r2SCAN gives Al3AuNiPdZr3 (space group P-6, #174) a resistivity times mean free path along worst axis of 49.6 ×10⁻¹⁶ Ω m².
r2SCAN gives Ag2PtY3 (space group P-3m1, #164) a mean Bader charge (Y) of 1.65 e, a mean Bader charge (Pt) of -2.33 e and a mean Bader charge (Ag) of -1.31 e.
r2SCAN shifted to the HSE06 gap gives CuF8K2Pb (space group P-1, #2) a refractive index at long wavelengths of 1.47, an electronic permittivity of 2.15, a refractive index at 589 nm of 1.48, a birefringence at long wavelengths of 0.068, a birefringence at 589 nm of 0.073 and a Abbe number of 46.
r2SCAN predicts that Fe2AlGe (space group P4/mmm) has a mean Bader charge (Fe) of -0.72 e, a mean Bader charge (Al) of 1.66 e and a mean Bader charge (Ge) of -0.23 e.
r2SCAN gives the 193Ir nuclear gamma resonance (NGR) spectrum of CoIrSi4Y2 (space group Amm2, #38) an isomer shift against Ir metal (Ir) of 1.06 mm/s.
r2SCAN predicts that LiNb2O5 (space group Cmcm, #63) has a bulk modulus of 133 GPa.
r2SCAN gives cotunnite-type H2Sr an elastic constant (C11) of 70.1 GPa, an elastic constant (C12) of 17.1 GPa, an elastic constant (C13) of 19.6 GPa, an elastic constant (C22) of 78.4 GPa, an elastic constant (C23) of 27.1 GPa and an elastic constant (C33) of 80.2 GPa.
r2SCAN gives Au6Mg5Zr (space group Immm, #71) an electrons per atom (filled shells, Zr 4d) of 3.4, a band centre from the Fermi level (filled shells, Zr 4d) of -2.79 eV, an electrons per atom (filled shells, Au 5d) of 9.8 and a band centre from the Fermi level (filled shells, Au 5d) of -5.11 eV.
r2SCAN gives Mg2GaCrN4 (space group Pmn21) a site moments (Cr) of 0.84 μB.
HSE06 predicts that FrMn(HSO4)(SO4)·2H2O (space group P1) has a sizes of the largest moments within atomic spheres (Mn) of 4.29 μB.
r2SCAN+U predicts that F7GaMnNa2 (space group P3121, #152) has an electron density of states mass of 0.55 m_e, an effective density of conduction states at 300 K of 1e+19 per cm³, a distance to the next conduction band of its spin of 0.30 eV, a hole density of states mass of 19 m_e, an effective density of valence states at 300 K of 2.1e+21 per cm³ and a distance to the next valence band of its spin of 0.01 eV.
r2SCAN+rVV10 predicts that C10H11N3O2 (space group P-1, #2) has an energy above hull of 362 meV/atom, a cohesive energy of 4.76 eV/atom and a density of 1.42 g/cm³.